aluminium antimonide (F-43m, #216), Sb knock-on, 144-atom simulation box at 0 K, one trajectory at recoil energy 14.3 eV, 4 bonded Al neighbours, knock-on along [0.17 -1 0.01] at 48° to the direction towards one of them, Al atom 4.8 Å forward along the recoil axis and 1.8 Å off it
functional: HSE06 on r²SCAN geometries
remark: not checked against measurements
stored energy of the relaxed damage: 7.22 eV

moly disulfide, S knock-on, 2H stacking, PKA with 3 bonded Mo, 150-atom cell, 0 K, lattice from r2SCAN+rVV10, launched along [-1 0.24 0.76 0.03] (38° from a bonded neighbour), path 0.9 Å from the S atom 3.0 Å in front
functional: r²SCAN molecular dynamics
remark: not checked against measurements
stored energy E<sub>stored</sub> of the relaxed displacement damage from a primary knock-on atom of 18.8 eV: 6.01 eV
stored energy E<sub>stored</sub> of the relaxed displacement damage from a primary knock-on atom of 20.6 eV: 6.62 eV

gallium monophosphide (F-43m, #216), P knock-on, 4-fold coordinated by Ga, 144 atoms in the cell, 0 K, knock-on direction ≈3° from [100] and 52° from an outward bond vector, Ga atom 4.2 Å ahead and 1.8 Å off that line
functional: r²SCAN molecular dynamics
remark: not checked against measurements
stored energy E<sub>stored</sub> of the relaxed displacement damage from a primary knock-on atom of 13.1 eV: 7.65 eV
stored energy E<sub>stored</sub> of the relaxed displacement damage from a primary knock-on atom of 14.3 eV: 7.66 eV

Sb2Te3, recoiling Sb atom, tetradymite structure, bonded to 6 Te, 140-atom cell at 0 K, at r2SCAN+rVV10's lattice, kicked along [-1 0.39 0.61 0.14], 19° from pointing at a bonded neighbour, on a line that passes 1.0 Å from the Te atom 2.8 Å ahead, one trajectory after a recoil of 20.6 eV
functional: PBEsol on r²SCAN geometries
remark: not checked against measurements
stored energy of the relaxed damage: 0.88 eV